Computed values

Q: What does r2SCAN give for GaCoMn2 (space group Imm2, #44)?
A: The heat of formation is -0.24 eV per atom.

Q: What does r2SCAN+rVV10 give for NiMn2P (space group P4/nmm, #129)?
A: The heat of formation is -0.30 eV per atom.